DFT results

Compound  Case  Theory  Remark  ¹⁷O quadrupolar coupling constant C_Q [MHz]
indium gallium oxide (amorphous, 1 In per 2 Ga)  O atom (bonded to 3 Ga; 3.18 Å from the defect) at an O vacancy holding one H (charge -1; as H on metal; the missing O was bonded to 2 In and 1 Ga; nearest metals In at 1.9 Å, In at 1.9 Å, Ga at 1.9 Å, In at 3.3 Å and Ga at 3.5 Å)  HSE06 on r2SCAN geometries  such values missed their lab check; a learned potential made the glass; metals trap two of the electrons, and in HSE06 such forms are almost never as stable as charge +1  4.44